{"compound": "InGaZnO4 in a low-density amorphous state at 5.53 g/cm³", "system": "Ga atom (bonded to 4 O at 1.80 to 1.94 Å), undefected host, quenched structure no. 2", "method": "HSE06 on r²SCAN geometries", "remark": "such values missed their lab check; a learned potential made the glass; the sign means little, as η is near 1", "⁷¹Ga quadrupolar coupling constant C_Q [MHz]": -22.3}
{"compound": "a free-standing (101) film of 6 cation layers cut from polar orthorhombic (Pca21) Hf0.5Zr0.5O2", "system": "polar axis c, Hf and Zr in alternate planes, with 1 × (OH⁻ added on the positive face and H⁺ added on the negative face) per 37 Å² cell", "method": "r²SCAN+rVV10", "remark": "not checked against measurements", "mean M–(μ_2-O) bond distance on the face with negative bound charge [Å]": 1.98, "Bader charge averaged over O atoms bound to 2 cations on the face with negative polarization charge [e]": -1.24, "mean M–(μ_3-O) bond distance on the face with negative bound charge [Å]": 2.15, "Bader charge averaged over O atoms bound to 3 cations on the face with negative polarization charge [e]": -1.32, "average M–(μ_2-OH) bond length at the P− surface [Å]": 2.23, "mean net charge from Bader analysis of OH with 2 cation neighbours on the polarisation's negative face [e]": -0.71}